Calculations on Ba3 Hf2 O7 (I4/mmm) with r2SCAN meta-GGA yield a κL along the highest-κ direction at room temperature (r2SCAN, BTE) of 5.06 W/m·K.
Calculations on gallium(III) telluride (Cc) with r2SCAN meta-GGA yield a magnetic moment per atom of 0.0 μB/atom.
With HSE06 hybrid DFT, we obtain for As4 Cd1 In4 Se1 (R3m) a calculated minimum vertical gap between the valence and conduction bands of 0.44 eV.
Calculations on Al10 Nd1 Rh2 (Cmcm) with r2SCAN meta-GGA yield a compression modulus of 120 GPa.
With HSE06 hybrid DFT, we obtain for Cd2 S3 Zn1 (Cmc21) a calculated band-gap energy of 2.5 eV.
With r2SCAN meta-GGA, we obtain for Ga2 Si1 (I41/amd) a magnetic moment per atom of 0.0 μB/atom.
With Boltzmann equation in r²SCAN+rVV10, with Si's mass set to 72.6, we obtain for Ga4 Sb2 Si1 Te1 (I-42m) (temperature: 300, mass of: Si, mass: 72.6) an orientation-averaged phonon thermal conductivity at room temperature from the Boltzmann transport equation using r²SCAN and a modified mass for one element of 13.10 W/m·K, a lattice thermal conductivity along the most conductive direction at room temperature (BTE, r2SCAN, atomic mass of one element changed) of 13.42 W/m·K, a minimum over directions of the lattice thermal conductivity κl at room temperature from r2SCAN Boltzmann transport with mass substitution on one element of 12.46 W/m·K, a κL,max/κL,min at room temperature (r²SCAN, BTE, mass of one element modified) of 1.08, a direction-averaged κL at room temperature without isotope scattering (r2SCAN phonon BTE, modified atomic mass for one element) of 13.33 W/m·K and an average frequency-normalised phonon broadening at room temperature from Boltzmann transport in r2SCAN with a modified mass for one element of 0.75 %.
Calculations on B6 Ta5 (Cmmm) with G0W0 from r²SCAN yield a G0W0 electron lifetime at 2 eV of 14.5 fs, an inelastic mean free path (IMFP) of 2 eV electrons from G₀W₀ of 9.1 nm, an inelastic mean free path (IMFP) of 5 eV electrons from G₀W₀ of 1.4 nm, a G0W0 quasiparticle lifetime of holes 2 eV below the Fermi level of 18.2 fs and a G0W0 hole inelastic mean free path at 2 eV of 8.3 nm.
Calculations on CuAu-ordered copper indium sulfide with r2SCAN meta-GGA yield a κL along a at room temperature (BTE, r2SCAN) of 9.98 W/m·K, a phonon thermal conductivity along b at room temperature from r²SCAN Boltzmann transport calculations of 9.98 W/m·K, a c-axis κ_lat at room temperature from first-principles Boltzmann transport (r²SCAN) of 8.53 W/m·K, a Λ at κ_cum/κL = 0.5 (r2SCAN phonon BTE, 300 K) of 181.7 nm, a directionally averaged lattice thermal conductivity κl at room temperature for a monoisotopic composition (Peierls–Boltzmann equation, r2SCAN) of 9.55 W/m·K and a four-phonon contribution to the total scattering rate of heat-carrying phonons at room temperature (BTE, r2SCAN) of 22.6 %. In the lab, CuInS2 (chalcopyrite, I-42d) shows a thermal conductivity of 0.037 W/(cm K).
Calculations on the (10-14) surface of Na5Ca2 (R-3m) with DFT (PBEsol) yield a surface energy per unit area of 0.3 J m-2.
With r²SCAN+rVV10, we obtain for As4 Te1 Y5 (Immm) a volume per atom of 25 Å³/atom.
Calculations on PdSnS (P213) with full matrix elements in PBEsol, on HSE06's bands yield an electron mobility calculated with full electron–phonon matrix elements of 63 cm2/V·s.